Calculated properties

MS2 gives rock-salt TiC (space group Fm-3m) (at 2 GPa) a density of states within about 0.2 eV of the Fermi level of 0.131 states/eV per atom.